Q: What does r2SCAN give for Sb-doped Σ13 (431)[-111] symmetric tilt grain boundary in bcc Mo (areal solute density 1/1.01 nm⁻²) (remark: not checked against measurements)?
A: The surface binding energy of the solute relative to a substitutional site in bulk Mo, negative for binding, at the most stable site on either fracture surface is -3.33 eV.